According to harmonic transition-state theory on rev-vdW-DF2, the decomposition step of surface-bound cyclic C(CH$_{2}$CH$_{3}$)CH$_{2}$CH$_{2}$CH$_{2}$CHCH to cyclic C(CH$_{2}$CH$_{3}$)CH$_{2}$CH$_{2}$CHCHCH plus adsorbed H on Ru(10$\bar{1}$1) (remark: this method missed its lab check on barriers) has a log10 of the forward rate constant in s⁻¹ (200 °C) of 13.0, a log10 of the forward rate constant in s⁻¹ (300 °C) of 13.0, a log10 of the forward rate constant in s⁻¹ (400 °C) of 13.0 and a log10 of the backward rate constant in s⁻¹ (300 °C, per site at unit coverages) of 6.8.
According to harmonic transition-state theory on optB88-vdW//rev-vdW-DF2, the surface reaction MoOI_ads → MoI_ads + O_ads on single-crystal Mo(321) (remark: the same calculation in rev-vdW-DF2 missed its lab check on barriers) has a log10 of the forward rate constant in s⁻¹ (200 °C) of 6.0, a log10 of the forward rate constant in s⁻¹ (300 °C) of 7.2, a log10 of the forward rate constant in s⁻¹ (400 °C) of 8.1 and a log10 of the backward rate constant in s⁻¹ (300 °C, per site at unit coverages) of 7.8.